Calculations on an O atom (bonded to C, and to Hf of the surface; accepting an H bond from O) of intact adsorbed hexafluoroacetylacetone (enol) on fluorinated (-111) surface of monoclinic HfO2 with 18.3 F atoms per nm² (coverage = 0.76/nm2) with r²SCAN+rVV10 (remark: the surface is metastable, as it has a lower form; a bond of the surface opens) yield an O-C bond distance of 1.25 Å, a r(O_ads–Hf_surf) of 2.29 Å, a hydrogen-bond distance to the H of the donor O–H group of 2.29 Å and a vertical distance above the highest heavy atom of the adsorbate-free surface of 0.1 Å.
Calculations on an O atom (in C2H5O; bonded to C, and to 3 Mo of the surface) of reacted Si(OEt)4 (split into C6H15O3Si (on Mo and O) and C2H5O (on Mo)) on Mo(110) with half a monolayer of O adsorbed at three-fold hollows in a (2×1) pattern (coverage = 0.89/nm2) with r²SCAN+rVV10 (remark: other products may be lower) yield an O-C bond distance of 1.45 Å, a smallest r(O–Mo) to a substrate atom of 2.11 Å, a longest O–Mo bond length to the surface of 2.22 Å and a vertical distance above the highest heavy atom of the adsorbate-free surface of 0.2 Å.
With r²SCAN+rVV10, we obtain for an O atom (in C4H8O; bonded to C, and to Si of the surface) of reacted butanal (turned into C4H9O2 (with OH from the slab, on Si)) on α-cristobalite SiO2(101) with 4.9 single silanols per nm² (coverage 0.61 per nm²) (remark: other products may be lower) an O-C bond distance of 1.42 Å, a r(O_ads–Si_surf) of 1.61 Å and a vertical distance above the highest heavy atom of the adsorbate-free surface of -0.5 Å.
Calculations on an O atom (in C7H5O2Ru; bonded to C, and to Ru of the surface; one of 2 alike) of reacted RuCpEt(CO)2 (split into C7H5O2Ru (on Ru) and C2H5 (on Ru)) on Ru(0001)-(2×2) with 0.25 ML of O in hcp sites (coverage = 0.99/nm2) with r²SCAN+rVV10 (remark: other products may be lower) yield an O-C bond distance of 1.24 Å, a r(O_ads–Ru_surf) of 2.15 Å and a vertical distance above the highest heavy atom of the adsorbate-free surface of 0.9 Å.